First-principles data

r²SCAN+rVV10 predicts that the band of the wag of SiH2 bonded to Cl and Sn (one mode per cell) at the reacting site after the step SiH2Cl2(g) → SiH2Cl* + Cl* (at the two atoms of one dimer (bare Si and bare Sn)) on Si(001)-2×1 with all other surface sites capped by H (A_cell = 2.4 nm²) (remark: the product may have lower forms) has a band position (harmonic approximation) of 783 cm-1 and a vibrational wavenumber in the harmonic approximation with hydrogen exchanged for deuterium of 587 cm-1.

DFT-r2SCAN gives P on Si's site next to a vacancy of Si in alpha-quartz SiO2 [P3221] (charge -3, C1 symmetry, local vibrational mode: the 2nd highest of 2 found about its light atoms, mainly a stretch of O-P, in a phonon gap) (remark: its lab check passed, but had no case like this; further local modes may be missing) a harmonic wavenumber ν̃ of 964 cm-1 and a harmonic wavenumber after ¹⁶O → ¹⁸O isotopic substitution of one oxygen atom 1.59 Å from the defect's phosphorus of 930 cm-1.